First-principles data

PBE+D3(BJ) run on (001) InGaBi2 surface [P-4m2], 9.6 Å thick finished: work function φ = 4.36 eV
PBE run on (100) PtNiSi2 surface [Pmn2_1], 7.0 Å thick finished: work function φ = 4.84 eV